formula	symmetry	system	theory	DOS near E$_{F}$ (about ±0.4 eV) [states/eV per atom]
δ′-Ti$_{2}$N	-	Rh substituting for Ti, 1-in-20 replacement	r²SCAN	0.551
Sc5Co2As	Fmmm	neutral Sc vacancy (9-fold site), 32-atom cell	HSEsol	0.605